First-principles data

Within DFT-r2SCAN, AlAuEr (Pnma, orthorhombic) is found to have a main component V_zz of the EFG tensor at Au of 12.0 ×10²¹ V/m², an asymmetry parameter η of the Au EFG tensor of 0.69, an Au NQCC (absolute value) of 159 MHz and a max. NQR freq. (Au) of 85.3 MHz.
Ga2PtPdSr (P4/nmm, tetragonal) was studied in DFT-r2SCAN, where its main component V_zz of the EFG tensor at Pt equals 17.0 ×10²¹ V/m² and its asymmetry parameter η of the Pt EFG tensor equals 0.00.
CuCa3Sr (Pm-3m, cubic) was studied in DFT-r2SCAN, where its main component V_zz of the EFG tensor at Ca equals -3.58 ×10²¹ V/m², its Ca NQCC (absolute value) equals 3.54 MHz and its max. NQR freq. (Ca) equals 0.758 MHz.
HgSrGeS4 (Ama2, orthorhombic) was studied in r²SCAN+rVV10, where its main component V_zz of the EFG tensor at Hg equals -27.7 ×10²¹ V/m² and its asymmetry parameter η of the Hg EFG tensor equals 0.35.
AlIr2ZrSr (I-4m2, tetragonal) was studied in DFT-r2SCAN, where its main component V_zz of the EFG tensor at Ir equals -18.7 ×10²¹ V/m², its asymmetry parameter η of the Ir EFG tensor equals 0.97, its Ir NQCC (absolute value) equals 369 MHz and its max. NQR freq. (Ir) equals 212 MHz.
Within DFT-r2SCAN, SnZn2Pt2RhY3 (Amm2, orthorhombic) is found to have a main component V_zz of the EFG tensor at Pt of 31.7 ×10²¹ V/m² and an asymmetry parameter η of the Pt EFG tensor of 0.49.
Within DFT-r2SCAN, Au2Cu8Ge (C2/m, monoclinic) is found to have a main component V_zz of the EFG tensor at Au of 13.4 ×10²¹ V/m², an asymmetry parameter η of the Au EFG tensor of 0.16, an Au NQCC (absolute value) of 177 MHz and a max. NQR freq. (Au) of 88.8 MHz.
ZnIrZr2 (Amm2, orthorhombic) was studied in DFT-r2SCAN, where its main component V_zz of the EFG tensor at Ir equals 24.1 ×10²¹ V/m², its asymmetry parameter η of the Ir EFG tensor equals 0.48, its Ir NQCC (absolute value) equals 476 MHz and its max. NQR freq. (Ir) equals 247 MHz.
Within DFT-r2SCAN, Pd2PtAl (I4/mcm) is found to have a main component V_zz of the EFG tensor at Pt of -12.0 ×10²¹ V/m² and an asymmetry parameter η of the Pt EFG tensor of 0.00.
Within DFT-r2SCAN, PtNb4C2 (Cmcm, orthorhombic) is found to have a main component V_zz of the EFG tensor at Pt of 23.0 ×10²¹ V/m², an asymmetry parameter η of the Pt EFG tensor of 0.67 and an asymmetry parameter η of the C EFG tensor of 0.15.
Within DFT-r2SCAN, Ir2ScB2 (I4/mmm, tetragonal) is found to have a main component V_zz of the EFG tensor at Ir of 25.9 ×10²¹ V/m² and an asymmetry parameter η of the Ir EFG tensor of 0.00.
Within r²SCAN+rVV10, Sr8PN2 (C2/m, monoclinic) is found to have a main component V_zz of the EFG tensor at P of -3.19 ×10²¹ V/m², an asymmetry parameter η of the P EFG tensor of 0.25, a main component V_zz of the EFG tensor at N of 0.66 ×10²¹ V/m², an asymmetry parameter η of the N EFG tensor of 0.74, a N NQCC (absolute value) of 0.327 MHz and a max. NQR freq. (N) of 0.305 MHz.